DFT results

r2SCAN ΔSCF gives Hf-site Bi (BiHf) in zircon-type HfSiO4 (charge +1, atom: Bi with 8 O at 2.14 to 2.28 Å, part of the defect) (remark: such values missed their lab check, which had only other elements; the frozen core may make Bi's shifts too large) an initial-state part of the Bi 4f shift (relative to Bi on Hf's site at charge -1) of 2.76 eV.